Formula  Case  Functional  Remark  Wall energy [mJ/m²]  Domain-wall migration barrier for a one-step shift of the whole wall, with O staying in its cation tetrahedron [mJ/m²]  Critical field for rigid domain-wall motion at 0 K with oxygen remaining in its cation tetrahedron [MV/cm]  Polarization change across the domain wall, O staying in its cation tetrahedron [μC/cm2]  Lattice expansion perpendicular to the wall plane [pm]
the 180° domain wall on (110) in polar orthorhombic (Pca21) Hf0.5Zr0.5O2  with the tetragonal pattern kept and the polar layers in register, cations ordered in planes that alternate along b  r2SCAN+rVV10  not checked against measurements  338.7  58.8  3.6  108.1  1